Task: estimate the r2SCAN+rVV10 result for orthorhombic C4H10AuO2PSe2 (Iba2).
Answer: Pugh's ratio B/G 1.86, longitudinal speed of sound 2.56 km s⁻¹, transverse sound velocity 1.43 km s⁻¹, average sound velocity 1.60 km s⁻¹, characteristic Debye temperature Θ 209 K and glass limit of κ_lat 0.59 W/(m K)

Task: estimate the DFT-r2SCAN result for CuAlGeS4 (I-4).
Answer: Pugh's ratio B/G 1.58, longitudinal speed of sound 5.33 km s⁻¹, transverse sound velocity 3.12 km s⁻¹, average sound velocity 3.46 km s⁻¹, characteristic Debye temperature Θ 379 K and glass limit of κ_lat 0.87 W/(m K)

Task: estimate the DFT-r2SCAN result for PtAg5Zn6 (Immm) (remark: metallic, and in good metals electrons carry most of the heat).
Answer: Pugh's ratio B/G 4.04, longitudinal speed of sound 3.85 km s⁻¹, transverse sound velocity 1.66 km s⁻¹, average sound velocity 1.87 km s⁻¹, characteristic Debye temperature Θ 225 K and glass limit of κ_lat 0.65 W/(m K)

Q: What does DFT-r2SCAN give for orthorhombic Ga2AgSr3 (Cmmm) (remark: metallic, and in good metals electrons carry most of the heat)?
A: The Pugh's ratio B/G is 1.99, the longitudinal speed of sound is 3.36 km s⁻¹, the transverse sound velocity is 1.84 km s⁻¹, the average sound velocity is 2.06 km s⁻¹, the characteristic Debye temperature Θ is 198 K and the glass limit of κ_lat is 0.41 W/(m K).

Task: estimate the DFT-r2SCAN result for monoclinic Sn7Au2Ni4 (C2/m) (remark: metallic, and in good metals electrons carry most of the heat).
Answer: Pugh's ratio B/G 2.27, longitudinal speed of sound 4.13 km s⁻¹, transverse sound velocity 2.18 km s⁻¹, average sound velocity 2.43 km s⁻¹, characteristic Debye temperature Θ 270 K and glass limit of κ_lat 0.66 W/(m K)

Task: estimate the DFT-r2SCAN result for TiMnRhGa (I-4m2).
Answer: Pugh's ratio B/G 3.26, longitudinal speed of sound 5.21 km s⁻¹, transverse sound velocity 2.43 km s⁻¹, average sound velocity 2.74 km s⁻¹, characteristic Debye temperature Θ 336 K and glass limit of κ_lat 0.95 W/(m K)

Q: What does DFT-r2SCAN give for orthorhombic Gd4GeO8 (Pnma)?
A: The Pugh's ratio B/G is 2.43, the longitudinal speed of sound is 5.01 km s⁻¹, the transverse sound velocity is 2.58 km s⁻¹, the average sound velocity is 2.89 km s⁻¹, the characteristic Debye temperature Θ is 356 K and the glass limit of κ_lat is 0.97 W/(m K).

Q: What does DFT-r2SCAN give for orthorhombic RhNi2Mn3As3 (Amm2) (remark: metallic, and in good metals electrons carry most of the heat)?
A: The Pugh's ratio B/G is 2.65, the longitudinal speed of sound is 4.95 km s⁻¹, the transverse sound velocity is 2.48 km s⁻¹, the average sound velocity is 2.78 km s⁻¹, the characteristic Debye temperature Θ is 343 K and the glass limit of κ_lat is 0.94 W/(m K).

Task: estimate the r2SCAN+rVV10 result for cubic GaLa4Se3 (Pm-3m) (remark: metallic, and in good metals electrons carry most of the heat).
Answer: Pugh's ratio B/G 1.74, longitudinal speed of sound 4.41 km s⁻¹, transverse sound velocity 2.51 km s⁻¹, average sound velocity 2.79 km s⁻¹, characteristic Debye temperature Θ 272 K and glass limit of κ_lat 0.56 W/(m K)

Task: estimate the r2SCAN+U result for hexagonal InMnO3 (P63/mmc).
Answer: Pugh's ratio B/G 2.70, longitudinal speed of sound 6.73 km s⁻¹, transverse sound velocity 3.35 km s⁻¹, average sound velocity 3.76 km s⁻¹, characteristic Debye temperature Θ 494 K and glass limit of κ_lat 1.5 W/(m K)

Q: What does DFT-r2SCAN give for rhombohedral CuMgTiP3O12 (R3c)?
A: The Pugh's ratio B/G is 2.09, the longitudinal speed of sound is 8.25 km s⁻¹, the transverse sound velocity is 4.46 km s⁻¹, the average sound velocity is 4.98 km s⁻¹, the characteristic Debye temperature Θ is 651 K and the glass limit of κ_lat is 1.8 W/(m K).

Task: estimate the DFT-r2SCAN result for trigonal Ga2Ir2MgSr (P-3m1) (remark: metallic, and in good metals electrons carry most of the heat).
Answer: Pugh's ratio B/G 1.96, longitudinal speed of sound 4.07 km s⁻¹, transverse sound velocity 2.24 km s⁻¹, average sound velocity 2.50 km s⁻¹, characteristic Debye temperature Θ 276 K and glass limit of κ_lat 0.65 W/(m K)